Compound	Case	Method	Remark	Interlayer binding energy (per interface) [meV/Å²]
MoS₂, 5 layers, stacking sequence AbA/BcB/CaC/AbA/BaB	stacking listed bottom to top, anions in uppercase	optB86b-vdW	not checked against measurements; this method probably binds layers somewhat too strongly	25.26
AbA-BcB-CbC-AcA-CaC-stacked 5L WS₂	stacking listed bottom to top, anions in uppercase	optB86b-vdW	not checked against measurements; this method probably binds layers somewhat too strongly	25.26